Calculated properties

monoclinic HfO2, Sn–N complex (Sn_Hf–N_i), charge +2, spin 1/2, about C1 symmetry, nucleus: Hf with 7 O at 2.02 to 2.26 Å and 1 N at 2.94 Å, 2.94 Å from the atom with the most spin; DD-PBE0 on HSE06 geometries (remark: the isotropic part lacks core polarization); isotropic component of the ¹⁷⁷Hf hyperfine tensor: 22.9 MHz; ¹⁷⁷Hf dipolar HFC A_dip (A∥ = A_iso + 2A_dip): 1.50 MHz
HfZrO4 (Pc), Ga on Hf's site next to Ti on Hf's site, polar orthorhombic phase, Hf and Zr in alternate (001) planes, charge 0, spin 1/2, about C1 symmetry, nucleus: Hf with 7 O at 2.10 to 2.28 Å, 3.5 Å from the atom with the most spin; HSE06 (remark: hardly checked against measurements for such a metal; a lower, rearranged state exists; the isotropic part lacks core polarization); isotropic component of the ¹⁷⁷Hf hyperfine tensor: -13.9 MHz; ¹⁷⁷Hf dipolar HFC A_dip (A∥ = A_iso + 2A_dip): 0.39 MHz